First-principles data

r2SCAN+rVV10 run on Zr2Te(100) surface (space group C2/m), outermost layer Te, subsurface Zr finished: half the trace of the surface stress tensor (tensile positive) = 0.2 N/m